{"compound": "RuIr4Ni", "space_group": "Amm2, no. 38", "method": "SevenNet-l3i5 (machine-learned potential)", "formation energy [eV per atom]": 0.0}
{"compound": "Sr6SnO8", "space_group": "Fm-3m", "method": "rigid-ion Morse (force field)", "Hill-averaged shear modulus GH [GPa]": 41.50, "Hill-averaged Young's modulus [GPa]": 104.3, "c11 [GPa]": 142.1, "c12 [GPa]": 36.25, "c44 [GPa]": 35.26, "ν_VRH": 0.257}
{"compound": "Ca4ZnSe5", "space_group": "R-3m, no. 166", "method": "DFT-PBEsol", "electron effective mass [m_0]": 0.44}
{"compound": "Na2TeO4", "space_group": "I4/mmm, no. 139", "method": "DFT (r2SCAN)", "harmonic mean of the directional hole effective masses [m_0]": 1.830}
{"compound": "MnNi2Zn", "space_group": "R-3m, no. 166", "method": "DFT (r2SCAN)", "remark": "not the ground state", "D(E) averaged from about 0.4 eV below to about 0.4 eV above EF [states/eV per atom]": 0.538, "maximum local spin moment [μ_B]": 3.800}
{"compound": "HfTi2PdNi3As4", "space_group": "Pm, no. 6", "method": "PBEsol+DMFT", "largest long-lived d-shell local moment in the paramagnetic state [μ_B]": 0.096, "largest equal-time local magnetic moment of any d shell [μ_B]": 1.620, "m*/m_band": 1.194}
{"compound": "Rb2CaSn2Se4", "space_group": "C2/m, no. 12", "method": "SG4", "remark": "doubtful", "harmonic mean of the directional hole effective masses [m_0]": 0.520}
{"compound": "In4Se5S3", "space_group": "Cm, no. 8", "system": "Cm-ordered, unlike-pair fraction 33%", "method": "HSE06+D3", "computed Eg^dir [eV]": 1.019, "energy measured from that of the Cm ordering with an unlike-pair fraction of 44% [meV per atom]": -0.761}
{"compound": "rutile SnO2", "space_group": "P42/mnm", "system": "-1.5% biaxial strain in the (100) plane", "method": "B3LYP", "computed Eg^dir [eV]": 3.380, "expt.": "unstrained SnO2 (rutile, P42/mnm): band gap = 3.5 eV"}
{"compound": "TaCu2", "space_group": "Fd-3m, no. 227", "system": "biaxial ε∥ = -0.8%, (110) plane", "method": "ADP (force field)", "mean atomic volume [Å³/atom]": 14}
{"compound": "PbCoS2", "space_group": "P4/nmm, no. 129", "system": "AFM stacking of FM (100) layers", "method": "DFT-PBEsol", "mean atomic volume [Å³/atom]": 18}
{"compound": "VAu", "space_group": "P21/m, no. 11", "method": "DFT-PBEsol", "formation energy [eV per atom]": 0.0}
{"compound": "SiGe", "space_group": "P3m1, no. 156", "method": "M11-L", "harmonic mean of the directional hole effective masses [m_0]": 0.177}
{"compound": "ZrV2C2", "space_group": "Immm, no. 71", "system": "lattice parameters set to ZrNb2C2 values", "method": "hybrid DFT (HSE06)", "D(E) averaged from about 0.2 eV below to about 0.2 eV above EF [states/eV per atom]": 0.287}
{"compound": "Hf4InGe", "space_group": "Cmmm, no. 65", "method": "PET-MAD-S 1.6 (machine-learned potential)", "formation energy [eV per atom]": -0.3}
{"compound": "L11 PtCu", "space_group": "R-3m, no. 166", "system": "under uniaxial strain of -0.5% in the [11-20] direction", "method": "EAM (force field)", "elastic strain energy [meV per atom]": 0.138, "σ (uniaxial, tension positive) [GPa]": -0.693}